Computed values

According to HISS, Sn on Ga's site with added H near the interface of amorphous Al2O3 on amorphous InGa3Zn2O8 (6.3 Å into the amorphous InGa3Zn2O8 from interface 1) (remark: one site in one model; shallow levels aren't counted; includes a wider rearrangement of the stack; its depth differs with its charge) has a stable charge across the gap of amorphous InGa3Zn2O8 of 2 e.

According to DFT-PBEsol, chlorine at the coincidence interface joining Cu(111) to bcc Ta(110) (1 solute per 0.78 nm², 14:10 surface unit cell match, twist angle 10.2°, Ta strain 3.1% and -2.7%) (remark: the same calculation in r2SCAN missed its lab check; an idealized interface, with no sites tried inside the Ta; the conductor would break within itself first) has a Rice-Wang change in the work of separation per solute atom (negative if embrittling) (solute on the Ta fracture surface) of -3.90 eV.

According to DFT-HSE06, substitutional Cl at the O site in a-InGaZnO with In:Ga:Zn = 4:1:1 (O site with Zn–O = 1.96 Å and In–O = 2.09, 2.14, 2.20 Å before defect formation) (remark: a learned potential made the glass; not checked against measurements; one site in one model; includes a lasting rearrangement of the glass) has a reaction energy of filling the O vacancy (negative if favourable) (from ½Cl2, charge 0 when empty and +1 when filled, Fermi level at the conduction band minimum) of -1.81 eV and a reaction energy of filling the O vacancy (negative if favourable) (from ½Cl2, charge +2 when empty and +1 when filled, Fermi level at the conduction band minimum) of -1.16 eV.

According to RPBE + transition-state theory with r2SCAN vibrations, HfSi (Pnma) (stoichiometric composition) (remark: the same calculation in r2SCAN missed its lab check on diffusion in compounds; a lower path may exist) has a Arrhenius activation energy at 300 °C of the net-transport (not tracer) diffusivity of Si (along c) of 5.26 eV, a log10 of the net-transport (not tracer) diffusivity of Si in cm²/s at 100 °C (along c) of -71.0, a log10 of the net-transport (not tracer) diffusivity of Si in cm²/s at 300 °C (along c) of -46.2 and a log10 of the net-transport (not tracer) diffusivity of Si in cm²/s at 400 °C (along c) of -39.3.

At the scalar-relativistic r2SCAN level, an isolated system of one neutral chromium atom and one neutral selenium atom (energetically lowest electronic state obtained) shows an energy of the next electron configuration found above the lowest (1.1 Å apart) of 0.32 eV, an energy of the next electron configuration found above the lowest (1.2 Å apart) of 0.48 eV, an energy of the next electron configuration found above the lowest (1.3 Å apart) of 0.10 eV, an energy of the next electron configuration found above the lowest (1.4 Å apart) of 0.01 eV, an energy of the next electron configuration found above the lowest (1.5 Å apart) of 0.18 eV and an energy of the next electron configuration found above the lowest (1.6 Å apart) of 0.41 eV.

According to r2SCAN on r2SCAN+rVV10 geometries, a Cl atom (bonded to Si, and to Ir of the surface) of intact adsorbed SiCl4 on Ir(111), with a quarter layer of O in fcc hollows (2×2) (coverage 0.98 per nm²) (remark: at best metastable, as a reacted form is lower) has a Bader charge of Cl (ground state) of -0.68 e, a Bader charge of Cl (with the core hole, counting its charge) of -0.07 e and an adsorbate's gain of Bader electrons with the core hole (which overstates the charge transfer) of 0.36.

At the rev-vdW-DF2 level, Ti in place of one Mo atom 1.2 Å below the Si-terminated hexagonal MoSi2(10-11) surface (remark: this method missed its lab check on pure metals) shows a substitution energy (Ti taken from solid Ti, Mo returned to solid Mo) of -0.26 eV and a segregation energy (from the like site 4.6 Å deep, negative if this site is favored) of 0.09 eV.

At the RPBE//rev-vdW-DF2 level, layer of H adatoms on the (100) surface of HfN with mixed Hf-N termination (in-plane cell area 1.03 nm²) (remark: not checked against measurements; the program warned about an electronic state) shows a mean formation energy per adsorbate (1.0 per nm², against H2(g)) of -0.36 eV, a mean formation energy per adsorbate (3.9 per nm², against H2(g)) of -0.24 eV, a mean formation energy per adsorbate (9.7 per nm², against H2(g)) of -0.16 eV, a mean formation energy per adsorbate (11.7 per nm², against H2(g)) of -0.16 eV, a mean formation energy per adsorbate (13.6 per nm², against H2(g)) of -0.17 eV and a mean formation energy per adsorbate (15.6 per nm², against H2(g)) of -0.17 eV.

According to harmonic transition-state theory on r2SCAN+rVV10//rev-vdW-DF2, the reaction CNH2* → NH2* + C* on Al/Rh-terminated RhAl(110) (remark: the same calculation in rev-vdW-DF2 missed its lab check on barriers) has a log10 of the forward rate constant in s⁻¹ (200 °C) of -4.6, a log10 of the forward rate constant in s⁻¹ (300 °C) of -1.5, a log10 of the forward rate constant in s⁻¹ (400 °C) of 0.7 and a log10 of the backward rate constant in s⁻¹ (300 °C, per site at unit coverages) of 6.1.

At the DFT-r2SCAN level, an H atom (neighbours Ga at 1.58 Å (which has 3 O), In at 2.43 Å (5 O); nearest O at 2.68 and 2.68 Å) at an O vacancy holding one H (charge +1; as H on metal; the missing O was bonded to 1 In, 2 Ga and 1 Zn; nearest metals Ga at 1.9 Å, Ga at 2.2 Å, In at 2.3 Å, Zn at 2.5 Å and Ga at 3.0 Å) in amorphous InGaZnO4 with a low mass density of 4.75 g cm⁻³ (remark: such values missed their lab check, which had only other elements; a learned potential made the glass) shows a quadrupole coupling C_Q of ²H of 0.076 MHz and a field-gradient asymmetry η of 0.13.

At the LAK on r2SCAN geometries level, an O atom (bonded to 1 In, 2 Ga and 1 Zn; 2.96 Å from the defect) at interstitial H (charge +1; as a hydroxyl; nearest metals Zn at 2.3 Å, Zn at 2.3 Å, Zn at 2.5 Å, In at 2.6 Å and In at 2.7 Å) in amorphous 3:1:2 indium-gallium-zinc oxide (remark: such values missed their lab check; a learned potential made the glass) shows a quadrupole coupling C_Q of ¹⁷O of 1.70 MHz.

According to rev-vdW-DF2//r2SCAN+rVV10, the reaction GeCl4 → GeCl3* + Cl* on buckled-dimer p(2×2) phase of the clean Si0.5Ge0.5 (100) face (A = 1.22 nm² per cell) (remark: r2SCAN+rVV10 missed its lab check on barriers; a lower path may exist; one random arrangement of the alloy) has an activation barrier (from the adsorbed state) of 0.18 eV and a transition-state energy (relative to the separated reactants) of -0.27 eV.

According to DD-RSH-CAM, B on C's site in Si2CN4 (Aea2) (remark: a lower state may be missing; this method missed its lab check on levels) has a zero phonon line (electron capture at charge 0) of 4.88 eV, a relaxation energy (electron capture at charge 0) of 0.76 eV, a mean phonon energy (electron capture at charge 0) of 111 meV, a lower bound on the Huang Rhys factor (electron capture at charge 0) of 6.9, a classical barrier to nonradiative capture (electron capture at charge 0) of 5.58 eV and an emission peak if radiative (electron capture at charge 0) of 4.12 eV.

According to CCSD(T)//PBE0-D3(BJ), the gas-phase reaction SiCl2(CH3)2 → SiCl2CH3 + CH3 (remark: not checked against measurements) has a reaction enthalpy at 298 K of 389.7 kJ/mol.

According to r2SCAN+rVV10, rs-AlN with 33.3 cation% Er (fully relaxed, single Al32Er16N48 SQS) (remark: this method missed its lab check) has an energy relative to the wurtzite phase of 290.7 meV per formula unit.

According to B2GP-PLYP-D3(BJ)//ωB97X-D3(BJ), the gas-phase dissociative electron attachment e⁻ + InMe(NEtMe) → In(NEtMe) + CH3⁻ (remark: not checked against measurements) has a thermochemical threshold energy at 0 K of 0.72 eV.